Simulation summary

monoclinic MgSr5Se6 in #12
functional: r2SCAN
mean distance from Se to its 6 nearest neighbours: 3.081 Å

Li2LaBiSe2S2 in P2/m
functional: r2SCAN
mean distance from Se to its 6 nearest neighbours: 2.883 Å
mean distance from S to its 6 nearest neighbours: 2.881 Å